First-principles data

Compound, Symmetry, System, Functional, Remark, Result, experiment
stannite copper zinc tin selenide, -, -, PBEsol, -, K_0 66 GPa, -
CdRh2Al, "Fm-3m, no. 225", -, PBEsol, without LO-TO splitting, ω_max(Γ) 254 cm^-1, -
Pt6MgAl, "Fm-3m, no. 225", -, HSE06, -, DOS near E_F (about ±0.4 eV) 0.527 states/eV per atom; Voigt–Reuss–Hill shear modulus 94.76 GPa; modulus of elasticity (Hill average) 249.8 GPa; highest Gamma-point phonon wavenumber of the calculated cell 287.0 cm^-1; formation energy referenced to the I4/mcm phases of Pt3Al and Pt3Mg -6.464 meV per atom; ν_H 0.318, -
Y4GePTe2, "P2/m, no. 10", -, optPBE-vdW, -, enthalpy of formation -1.46 eV per atom, -
Na2Ni2PdSe4, C2/m, -, r2SCAN, -, atomic volume 21.4 Å³ per atom, -
GeSi3, Pmma, -1% uniaxial strain along [100], CAM-B3LYP, -, calculated min. direct gap 3.925 eV, -
Ta2ZrSi3C6, "P3m1, no. 156", -, optB86b-vdW, -, enthalpy of formation 0.00 eV per atom, -
rock-salt MgSe, Fm-3m, +3.6% shear strain between [110] and [001], r2SCAN, -, average nearest-neighbor distance 2.732 angstrom; d_min(Mg–first shell) 2.732 angstrom; distance from Mg to its farthest first-shell neighbor 2.732 angstrom, -
moganite (silicon dioxide), -, +1.5% isotropic strain within the (010) plane, r2SCAN+D3(BJ)-ATM, -, ε_s 4.4, "unstrained SiO2 (amorphous, fused silica): static permittivity 4 (DC)"
Sc3In3GaN7, "R3m, no. 160", -, HSE06, "doubtful: the step to a band edge, which was taken from another method's bands, may not hold here", calculated min. direct gap 2.037 eV, -
Cs2KCuF6 double perovskite, -, -0.8% isotropic strain within the (111) plane, r2SCAN, -, net spin moment 0.20 μB/atom, -
InGaAl3Sb5, R3m, -, PBEsol, -, lowest ω_opt(Γ) (< 0 if imaginary) 29.30 cm^-1; average κ_L at 300 K 12.97 W/m-K; κ_ph(300 K) perpendicular to the c axis 15.18 W/m-K; average κ_L at 300 K (isotopically pure) 13.12 W/m-K, -